Computed values

LiNbO3-type magnesium metatitanate [No. 161] | derived from HSE06, and from the study of self-trapping (r2SCAN, with the carrier's self-interaction removed), with any spin-orbit correction | computed band gap, with any spin-orbit shift, less the depth of the self-trapped electron's level 3.75 eV
HfGe2O6 [No. 15] | derived from HSE06, and from the study of self-trapping (r2SCAN, with the carrier's self-interaction removed), with any spin-orbit correction | computed band gap, with any spin-orbit shift, less the depth of the self-trapped electron's level 3.50 eV
reidite (zirconium orthosilicate) | derived from HSE06, and from the study of self-trapping (r2SCAN, with the carrier's self-interaction removed), with any spin-orbit correction | computed band gap, with any spin-orbit shift, less the depth of the self-trapped electron's level 4.40 eV
K2Ti2O5 (potassium dititanate) [No. 12] | derived from HSE06, and from the study of self-trapping (r2SCAN, with the carrier's self-interaction removed), with any spin-orbit correction | computed band gap, with any spin-orbit shift, less the depth of the self-trapped electron's level 3.79 eV
MgZrO3 [R3c] | derived from HSE06, and from the study of self-trapping (r2SCAN, with the carrier's self-interaction removed), with any spin-orbit correction | computed band gap, with any spin-orbit shift, less the depth of the self-trapped electron's level 5.12 eV
TeSO4 [No. 9] | derived from HSE06, and from the study of self-trapping (r2SCAN, with the carrier's self-interaction removed), with any spin-orbit correction | computed band gap, with any spin-orbit shift, less the depth of the self-trapped electron's level 1.26 eV
Al2GeO5 [No. 58] | derived from HSE06, and from the study of self-trapping (r2SCAN, with the carrier's self-interaction removed), with any spin-orbit correction | computed band gap, with any spin-orbit shift, less the depth of the self-trapped electron's level 2.91 eV